Computed values

PBEsol run on Ba2HfO12Sr2Zr3 [P4mm] finished: V/N = 14 A^3/atom